DFT results

Compound; System; Theory; Remark; Isotropic hf interaction constant a of ⁶⁹Ga [MHz]; ⁶⁹Ga anisotropic hyperfine parameter b (A∥ = a + 2b) [MHz]
wurtzite GaN; complex formed by an As atom occupying a N lattice site and a N vacancy (AsN–VN), charge 0, spin 1/2, about Cs symmetry, nucleus: Ga with 4 N at 1.94 to 1.96 Å, 5.56 Å from the atom with the most spin, mean of 2 alike; PBEsol on HSE06 geometries; the isotropic part lacks core polarization; 44.2; 1.69